Calculated properties

r2SCAN run on C on O's site near the interface of amorphous HfO2 on amorphous InGaZnO4, 0.9 Å into the amorphous InGaZnO4 from interface 1 (remark: one site in one model; shallow levels aren't counted; includes a wider rearrangement of the stack; its depth differs with its charge) finished: stable charge with the Fermi level at the VBM of amorphous InGaZnO4 = 6 e, stable charge with the Fermi level at the CBM of amorphous InGaZnO4 = 4 e